At the r2SCAN meta-GGA level, an O atom (bonded to 1 In, 2 Ga and 1 Zn; 2.91 Å from the defect) at interstitial H (charge -1; as H on metal; nearest metals Ga at 1.6 Å, Zn at 2.4 Å, Ga at 2.8 Å, Zn at 2.9 Å and Ga at 3.0 Å) in amorphous phase of In-Ga-Zn-O with 1:4:1 cation stoichiometry (remark: such values missed their lab check; a learned potential made the glass; usually not the lowest form at this charge) shows a NQCC C_Q for ¹⁷O of 3.50 MHz and an asymmetry ηQ of the quadrupole coupling tensor of 0.17.

At the PBE0-D3(BJ)//ωB97X-D3(BJ) level, the gas-phase dissociation CrCp(CO)2(NO) → CrCp(CO)(NO) + CO (remark: not checked against measurements; the double hybrid and the other functionals disagree) shows a bond cleavage energy at 0 K of 1.49 eV.

At the HSE06 ΔSCF on r²SCAN geometries level, an O atom (neighbours Zn at 1.94 Å (which has 4 O), Zn at 2.02 Å (4 O), In at 2.11 Å (5 O), In at 2.31 Å (5 O); 2.4 Å from the defect) at an O vacancy (charge +2; the missing O was bonded to 2 In and 2 Zn; nearest metals Zn at 2.3 Å, Zn at 2.4 Å, In at 2.4 Å, In at 2.7 Å and Zn at 2.9 Å) in amorphous oxide of In and Zn in the atomic ratio 1:5 (remark: not checked against measurements; a learned potential made the glass; without the cell's charged background, about 0.2 eV higher per unit of positive charge) shows an O 1s BE shift vs. mean O BE of the defect-free film of 0.52 eV.

At the RPBE at r²SCAN's lattice level, a complex of Hf replacing Al and H at an interstitial site in aluminum nitride (charge -1, C1 symmetry) shows a mean H–Al distance (defect H to 2 Al neighbours) of 1.807 Å.

At the level of a mean-field microkinetic model on RPBE//rev-vdW-DF2 (worse than guessing on published processes), thermal HfSi ALD (HfCl4 → Si3H8) on the Si-terminated (210) face of HfSi (axis convention b < c < a) (doses: 10 Pa for 2 s then 100 Pa for 10 s, with 5 s purges) (remark: this model missed its lab check; no growth of HfSi; that may be false, as this functional puts deposition too far uphill) shows a net number of Hf atoms deposited per unit area per cycle at 400 °C of 0.00 atoms/nm² and a net number of Si atoms deposited per unit area per cycle at 400 °C of 0.00 atoms/nm².

According to BEEF-vdW on rev-vdW-DF2 geometries, an ordered monolayer of the alkyne C8H6 (R-C≡CH → RCC* + ½ H2, R = phenyl) on bare (111)-oriented platinum surface (4.28 molecules per nm², 2 per cell) (remark: not checked against measurements) has a reaction energy per molecule relative to the uncoated surface and gas-phase molecules (negative = favorable) of -0.94 eV and a bare-substrate work function of 5.92 eV.

At the rev-vdW-DF2 level, SiH4* → SiH3* + H* on Ni-precovered, Si-terminated NiSi2(111) (15.6 Ni/nm²) (1.15 nm² cell) shows a silicon-hydrogen distance in the activated complex (bond being broken) of 2.42 Å, a magnitude of the TS imaginary frequency with the slab atoms held fixed of 240 cm^-1, a net charge on the adsorbate at the saddle point (Bader partitioning) of -0.09 e and a ZPE correction to the forward barrier of 0.00 eV.

According to optB88-vdW//rev-vdW-DF2, the reaction Si3H8* → SiH3SiHSiH3* + H* on Si-terminated PtSi(011) (axes b < a < c) precovered with 3.8 CH3 per nm² (1.58 nm² cell) (remark: the same calculation in rev-vdW-DF2 missed its lab check on clean surfaces' barriers) has an Ea from the adsorbed reactant of 0.27 eV, a reverse activation energy relative to the separately adsorbed products of 1.53 eV, an ETS − E(gas-phase reactant) of -0.41 eV and a change in transition-state energy from the clean surface, with both energies relative to the gas of -0.03 eV.

At the RPBE//rev-vdW-DF2 level, SiH4* dissociation to SiH3* + H* on the (111) face of Si-terminated CoSi2 carrying 6.3 CH2CHCH2 per nm² (1.12 nm² cell) (remark: the surface itself rearranges; the layer rearranges into a higher form than its reference, and a lower one may exist; the barrier may be too high, as the path starts above the reactants' lowest state; the search may have missed a lower arrangement of the layer; the barrier may be too low, as DFT didn't follow the whole path) shows a reverse activation energy relative to the separately adsorbed products of 1.93 eV.

According to DLPNO-CCSD(T)/CBS//B3LYP-D4 plus ωB97M-V/SMD solvation, the Si-N bond-breaking reaction in wet etching of silicon nitride by aqueous F⁻ (cluster model SiF3-N(SiH3)2) (1 further explicit water, etchant at 1 mol/L, associative path) (remark: this method missed its lab check; the change with temperature is unreliable; with so few waters the barrier may be far off; ωB97M-V's Si-N barriers are far below those from measured etch rates) has a decadic logarithm of the Eyring–Polanyi rate per bond in s⁻¹ at 80 °C with etchant at 1 mol dm⁻³ of 0.5.

At the optB88-vdW on rev-vdW-DF2 geometries level, an ordered monolayer of the carboxylic acid C13H10O2 (R-COOH → RCOO* + ½ H2, R = biphenyl-4-yl) on clean RuAl(110) (3.19 molecules per nm², 2 per cell) (remark: this kind of calculation missed its lab check; r2SCAN+rVV10's magnetism here may be an artefact; such changes were mostly too negative; noisy by about 0.05 eV) shows a work function change upon coating of -0.95 eV.

According to rev-vdW-DF2 on r²SCAN+rVV10 geometries, the reaction Hf-O + NH3 → Hf-NH2 + H-O of one molecule with one Hf-O bond in amorphous HfAl2O5 (at the bond with the lowest transition state found) (remark: barely checked against measurements; a learned potential made the glass; probably about 0.2 eV too low, to judge by coupled cluster on molecules; the search is unsure in glasses with a metal; the molecule may have easier ways to react; the attacked bond doesn't fully break; a higher saddle may lie on the way) has an activation barrier ΔE‡ referenced to the molecule's most stable precursor state at the bond of 0.48 eV.

At the r²SCAN ΔSCF on r²SCAN+rVV10 geometries level, an O atom (in OH; bonded to H, and to C of the surface) of reacted H2O (split into OH (on C) and H (on C)) on bare diamond(100), with symmetric dimers (2×1) (coverage 0.99 per nm²) (remark: other products may be lower) shows an EB(O 1s) (adsorbate-free surface E_vac = 0, calibrated to one experimental line) of 538.13 eV.

According to rev-vdW-DF2//r²SCAN+rVV10, the ligand transfer O* + COCl2 → O-COCl* + Cl*, which hands Cl to a top Al atom (originally bonded to 3 O) on bare amorphous Al2O3 (1.11 nm² cell) (remark: not checked against measurements; a higher saddle may lie on the way; one patch of a glass that a learned potential made; the ligand ends on another atom; the saddle covers only a later part of the step; the saddle covers only part of the step) has a reverse barrier of 1.25 eV.

According to transition-state theory on r²SCAN+rVV10, the reaction O-InMe(dmp)* + H2O → O-In(OH)(dmp)* + CH4 (co-reactant's ligand exchange; following O-H* + InMe2(dmp) → O-InMe(dmp)* + CH4; the grafted In is bonded to one O and one OH of the surface; dmp = 3-dimethylaminopropyl) on hydroxylated wz-ZnO(0001) with 5.6 bridging OH per nm² (1.08 nm² cell) (remark: this method missed its lab check on barriers; a higher saddle may lie on the way; other bonds change too; the polar slab has an unscreened field; the reference surface relaxed to a lower form) has a log10 of the surface reaction rate constant in s⁻¹, starting from the adsorbed state, at 400 °C of 3.2.

At the r²SCAN with semicore states level, an O atom (bonded to 4 In at 2.15 to 2.32 Å) in In2O3 in the amorphous state (defect-free, quenched sample 7) (remark: such values missed their lab check; a learned potential made the glass) shows a NQCC C_Q for ¹⁷O of -1.58 MHz.